| formula | symmetry | method | remark | shortest distance between two atoms [Å] |
|---|---|---|---|---|
| In$_{2}$BiO$_{5}$ | No. 15 | r²SCAN | - | 2.073 |
| In$_{2}$Te | No. 12 | PBEsol | - | 3.028 |
| ordered Cs$_{0.4}$Li$_{0.6}$At | No. 12 | HSE06 | - | 2.801 |
| Gd$_{2}$OS$_{2}$ | No. 14 | PBEsol | - | 2.259 |
| Ga$_{4}$AlN$_{3}$P$_{2}$ | No. 5 | PBEsol | - | 1.925 |
| ordered PbSn$_{2}$S$_{1.5}$Se$_{1.5}$ | No. 10 | r²SCAN | - | 2.918 |
| BaCuSbSe$_{3}$ | No. 11 | HSE06 | - | 2.500 |
| Y8ZnAl2 | C2/m | r²SCAN | - | 2.945 |
| Sn$_{2}$Zr$_{3}$Se$_{8}$ | No. 12 | HSE06 | - | 2.576 |
| Ga2Si2O7 | P21/c | HSE06 | - | 1.595 |
| Cr$_{2}$Ag$_{2}$SbS$_{6}$ | No. 12 | HSE06 | - | 2.366 |
| CaZn$_{3}$Ge$_{2}$ | No. 12 | r²SCAN | - | 2.484 |
| Ag$_{2}$Cr$_{2}$SiS$_{6}$ | No. 12 | r²SCAN | not the ground state | 2.295 |
| SnGe$_{4}$C | No. 8 | r²SCAN | - | 1.991 |
| Ba2CoN2 | C2/m | PBEsol | - | 1.801 |
| Ta$_{2}$Nb$_{7}$ | No. 12 | r²SCAN | - | 2.826 |
| ordered Cd$_{0.6}$Zn$_{0.4}$S$_{0.6}$Te$_{0.4}$ | No. 8 | HSE06 | - | 2.347 |
| ordered Ga$_{0.5}$Al$_{0.5}$P$_{0.5}$Sb$_{0.5}$ | No. 8 | HSE06 | - | 2.372 |
| ordered Cd$_{0.6}$Hg$_{0.4}$Se$_{0.4}$Te$_{0.6}$ | No. 8 | HSE06 | - | 2.661 |
| SrCuBiS3 | P21/m | r²SCAN | - | 2.371 |
| Sr$_{2}$NiGe$_{2}$ | No. 12 | r²SCAN | - | 2.418 |
| Ti$_{8}$Ir$_{2}$Ga | No. 12 | r²SCAN | - | 2.587 |
| ordered In$_{0.5}$Al$_{0.5}$S | No. 12 | PBEsol | - | 2.244 |
| AgPbAsS$_{3}$ | No. 14 | HSE06 | - | 2.252 |